Cu (Fm-3m), ordered alloy with Y on 1 of 16 Cu sites, neutral Cu15Y cell of symmetry Im-3m, in tension along [110], other stresses relaxed | PBEsol (remark: not checked against measurements; earlier instabilities weren't tested) | tensile σ_ideal (first true-stress peak) 3.14 GPa | critical engineering strain ε_c at peak tensile stress 6.1 % | solute-induced relative change in the host's ideal strength in tension -44.7 %